Calculated properties

crystal, space group, functional, remark, formation energy per atom [eV atom⁻¹]
LaRuIrP2, I-4m2, SCAN+rVV10, -, -1.1
Sr4OSe3, R-3m, r2SCAN+D3(BJ), -, -2.4
W3Ta, Pmm2, PBEsol, -, 0.1
Sc2CdO4, R3m, r2SCAN-L, -, -2.9
CaAlGa3, I-4m2, LDA, doubtful: it includes the strain energy of another functional's geometry, -0.4
CaMgAl, P-62m, HSE06, doubtful: it includes the strain energy of another functional's geometry, -0.2
ordered V2BSn0.5Ge0.5, P-6m2, HSE06, -, -0.4
CdGa2S4 (cadmium thiogallate), P-42m, HSE06, -, -0.8
Mg2CdPd3Zn2, Immm, rev-vdW-DF2, doubtful: it includes the strain energy of another functional's geometry, -0.5
Se2F, C2/m, PET-MAD-S 1.6+D3(BJ) (machine-learned potential), -, -0.6
In6AsPS4, C2/m, HSE06, -, -0.4
Ni2In, Fd-3m, OFR2, -, 0.0
TiW2MoS2Se6, Pmm2, LDA, -, -0.8
Hf2N, P-3m1, PBEsol, -, -1.3
CaSb2SnO6, R3, r²SCAN, -, -1.9
BaMg2Bi2O8, R-3, PBEsol, -, -1.7
Nb2Mo2CN2, Imm2, vdW-DF2, -, -0.5
YCuW2O8, P-1, PBEsol, -, -2.3
MgInGaHfO6, R3, MACE-MPA-0 (machine-learned potential), -, -2.6
ordered PtGeTe0.5S0.5, P21, PET-MAD-S 1.6 (machine-learned potential), -, -0.5
CuGaSiSe4, I-4, r2SCAN+D3(BJ), doubtful: it includes the strain energy of another functional's geometry, -0.5
NbFeNiSi2, I-4m2, optPBE-vdW, -, -0.4
Sc2HfO5, Cmcm, r²SCAN, -, -3.8
Mo2S2SeTe, P3m1, TM, doubtful: it includes the strain energy of another functional's geometry, -0.5
CGe5Si2, P3m1, r2SCAN-L, doubtful: it includes the strain energy of another functional's geometry, 0.3
SrIn2SnO6, R3, BLYP, doubtful: it includes the strain energy of another functional's geometry, -1.8
ordered LiPbP0.5Sb0.5, R3m, PBEsol, -, -0.2
Ta4FeCo, I422, SevenNet-0 (machine-learned potential), -, -0.3
InSbTe2, P4/mmm, LDA, doubtful, -0.2
TiGe, P4/mmm, PET-OMAD-S (machine-learned potential), doubtful: it relaxed to a cell whose proportions differ from the given one's by over 8%, 0.0
Ba2PtSe, P4/mmm, RPA@r2SCAN, -, -1.5
LaZr3, Pmm2, r²SCAN, -, 0.2